{"formula": "amorphous InZnO_x (In/Zn = 1/1)", "case": "In atom (bonded to 5 O and 1 H; to 6 O without the defect; 2.25 Å from the defect) at an O vacancy with one H 3.4 Å away (charge -1; as H on metal; the missing O was bonded to 3 In and 1 Zn; the metals nearest to the vacant site are Zn at 1.6 Å, In at 1.9 Å, In at 1.9 Å, In at 2.8 Å and In at 3.4 Å)", "xc": "r2SCAN", "remark": "not checked against measurements; a learned potential made the glass; it may ionize in a larger cell; metals trap two of the electrons, and in HSE06 such forms are almost never as stable as charge +1; without the cell's charged background, about 0.2 eV higher per unit of positive charge; with the core hole its sign may differ", "initial-state In 1s binding-energy shift (relative to its element's mean in the defect-free film) [eV]": 0.43, "initial-state In 1s binding-energy shift (relative to the same atom without the defect) [eV]": 0.32}
{"formula": "a-In–Ga–Zn–O with cation ratio In:Ga:Zn = 2:1:3", "case": "In atom (neighbours O at 2.10, 2.11, 2.15, 2.29 and 2.42 Å; H at 1.90 Å; nearest metal In at 3.15 Å; 1.9 Å from the defect) at an O vacancy holding two H (charge 0; as two H on metals; the missing O was bonded to 2 In and 2 Zn; nearest metals In at 2.2 Å, In at 2.2 Å, Zn at 2.4 Å, Zn at 3.1 Å and Zn at 3.1 Å)", "xc": "r2SCAN", "remark": "not checked against measurements; a learned potential made the glass; with the core hole its sign may differ", "initial-state In 1s binding-energy shift (relative to its element's mean in the defect-free film) [eV]": -0.21, "initial-state In 1s binding-energy shift (relative to the same atom without the defect) [eV]": 0.09}